DFT results

Compound, Symmetry, Case, Functional, Remark, Result
Sr3ScV2O9 (strontium scandium vanadium oxide), P-3m1, -, r²SCAN, -, Curie temp. 234 K
Pd3PtIn4, R3, -, r²SCAN, -, EFG tensor eigenvalue Vzz for Pt 0.01 ×10²¹ V/m²
EuIrAl4Si2 (europium iridium aluminum silicide), P4/mmm, -, r²SCAN, -, Ir quadrupolar coupling constant CQ (absolute value) 6.55 MHz; position of the highest-frequency peak in the iridium NQR spectrum 3.28 MHz
Ta-Ir-Zn compound TaIr2Zn, I4/mmm, 193Ir Mössbauer spectrum, r²SCAN, -, QS(Ir) 1.69 mm/s; EFG tensor eigenvalue Vzz for Ir 11.0 ×10²¹ V/m²; ηQ(Ir) 0.00
Ba-Ca-Ag compound Ba4CaAg, P4/mmm, -, r²SCAN, -, avg. Bader charge (Ba) 0.52 e; avg. Bader charge (Ca) -0.61 e; avg. Bader charge (Ag) -1.48 e
Nb-Mo-Fe compound NbMo3Fe8, P3m1, -, r2SCAN with spin–orbit coupling, -, m_orb(Nb) for M ∥ c 0.002 Bohr magnetons; orbital moment per Nb atom (M ∥ a) -0.001 Bohr magnetons
Zr2CuGe4 (zirconium copper germanide), Cmcm, holes, r2SCAN with spin–orbit coupling, "The undoped crystal's own electrons and holes change the coefficient by 10 μV/K or more up to 10²¹ per cm³ at 300 K, up to 10²¹ at 600 K and up to 10²¹ at 900 K, and the second set's often at heavier doping and lower temperature too. Those values hang on the overlap, and on giving electrons and holes the same relaxation time", (S²σ/τ)_max at room temperature 0.93 ×10¹⁰ W/(m K² s); (S²σ/τ)_max at T = 600 K 2.0 ×10¹⁰ W/(m K² s); (S²σ/τ)_max at T = 900 K 3.2 ×10¹⁰ W/(m K² s)
Ta2VSe2S4, R3m, -, r2SCAN with spin–orbit coupling, -, m_orb(V) for M ∥ c -0.011 Bohr magnetons; orbital moment per V atom (M ∥ a) 0.005 Bohr magnetons
Nb-Co-Al compound Nb3Co8Al, P3m1, -, r2SCAN with spin–orbit coupling, -, magnetocrystalline anisotropy energy per unit volume -0.048 MJ/m³; anisotropy energy E_ani -0.0057 meV per magnetic atom
guanidinium hexafluorosilicate (SiC2N6H12F6), C2/m, -, r2SCAN+rVV10, -, one-dimensional rms displacement of Si atoms at 298 K 0.136 angstrom; one-dimensional rms displacement of C atoms at 298 K 0.146 angstrom; one-dimensional rms displacement of N atoms at 298 K 0.170 angstrom; one-dimensional rms displacement of H atoms at 298 K 0.209 angstrom; one-dimensional rms displacement of F atoms at 298 K 0.172 angstrom
chromium thiophosphate (CrPS4), C2/m, -, r2SCAN with spin–orbit coupling, -, anisotropy energy E_ani 0.017 meV per magnetic atom
BiMnIn2S6 (bismuth manganese indium sulfide), P21/m, 300 K, r2SCAN+rVV10, -, median MFP of heat-carrying phonons 20 nm; median phonon group velocity (heat-carrying modes) 1.6 km/s; κ-weighted median phonon relaxation time 11 ps
tetragonal scheelite BiVO4, I41/a, "Si on V's site, in the growth that favours it most", r2SCAN with HSE06 band edges, further charges may be stable, formation energy E_f of the defect with charge -1 for a Fermi level at the top of the valence band 2.26 eV
Nd2Cu(SO4)2(TeO3)2, P-1, 600 K, r²SCAN, -, wavenumber below which vibrational modes carry 90% of the heat current 299 cm^-1
Ti-Co-Ni compound Ti4CoNi, P4/mmm, -, r2SCAN with spin–orbit coupling, -, m_orb(Co) for M ∥ c 0.040 Bohr magnetons
NaPrO2 (sodium praseodymium oxide), I41/amd, "praseodymium interstitial (Pr_i), Δμ at the growth limit of lowest defect ΔHf", r2SCAN with HSE06 band edges, further charges may be stable, formation energy with the Fermi level at midgap -0.64 eV